rhombohedral Os4GeSn3 in R3 by DFT (PBEsol) -> formation energy 0.37 eV/atom
monoclinic MoReS4 in Cm by DFT (PBE) (remark: doubtful: it includes the strain energy of another functional's geometry) -> formation energy -0.58 eV/atom
trigonal LiAg2 in P-3m1 by DFT (PBE) -> formation energy -0.13 eV/atom
rhombohedral Sc2Se2Te in R3m by rev-vdW-DF2 -> formation energy -1.52 eV/atom
CsGaS2-mC16 in C2/c by revPBE+D3(BJ) (remark: doubtful: it includes the strain energy of another functional's geometry) -> formation energy -1.17 eV/atom
Al7P4As3 in R3m by SevenNet-l3i5 (machine-learned potential) -> formation energy -0.58 eV/atom
FeSi-type ruthenium monosilicide in P213 by DFT (LDA) (remark: doubtful: it includes the strain energy of another functional's geometry) -> formation energy -0.67 eV/atom [lab value: RuSi (phase not stated): formation enthalpy -84.5 kJ/mol (298 K)]
Y4Sb2S3 in P-6m2 by SevenNet-l3i5 (machine-learned potential) -> formation energy -1.47 eV/atom